Computed values

| Crystal | System | Method | Remark | E_bind (> 0 if bound) relative to interstitial F 5.1 Å into amorphous InGaZnO₄, EF at CBM (a-InGaZnO₄) [eV] |
|---|---|---|---|---|
| defect complex of C_O and F near the interface of amorphous SiO₂ on amorphous InGaZnO₄ | in the amorphous InGaZnO₄, 5.4 Å away from interface 1 | HSE | one site in one model; includes a wider rearrangement of the stack; an unsure charge correction; its depth differs with its charge; not checked against measurements | 2.03 |